Computed values

LaCeCu2Si2 (space group P-3m1) was studied in HSE, where its net magnetization equals 0.17 Bohr magnetons per atom.
Within GGA-PBEsol, ferrotapiolite (FeTa2O6) is found to have a net magnetization of 0.44 Bohr magnetons per atom.
Within r²SCAN, Ti2CoAl3 (space group P63/mmc) is found to have a net magnetization of 0.45 Bohr magnetons per atom.
Fe5SbAs3 (space group Imm2) (strained +2.25% in shear between [001] and [100]) was studied in r²SCAN, where its net magnetization equals 1.46 Bohr magnetons per atom.
Within MS-B86bl, CrMn2Pt (space group Fm-3m) (remark: doubtful) is found to have a net magnetization of 1.29 Bohr magnetons per atom.
Sc3CrN (space group Pm-3m) was studied in HSE (remark: not the ground state), where its net magnetization equals 1.15 Bohr magnetons per atom.
MnAu3Ga (space group P21/m) was studied in GGA-PBEsol, where its net magnetization equals 0.81 Bohr magnetons per atom.
Within PBEsol+SOC, Cd3PrBi2 (space group P-3m1) is found to have a net magnetization of 0.41 Bohr magnetons per atom.
Fe6Cu3PdNi2 (space group P4/mmm) was studied in GGA-PBEsol, where its net magnetization equals 1.46 Bohr magnetons per atom.
MoCo5Si4 (space group P4/mmm) (on the lattice of MoRu5Si4) was studied in MS-B86bl, where its net magnetization equals 0.43 Bohr magnetons per atom.
Co15AgSn4 (space group P4/mmm) was studied in GGA-PBEsol, where its net magnetization equals 0.91 Bohr magnetons per atom.
CoAg (space group P4/nmm) was studied in r²SCAN (remark: doubtful: it relaxed to a cell whose proportions differ from the given one's by over 8%), where its net magnetization equals 0.94 Bohr magnetons per atom.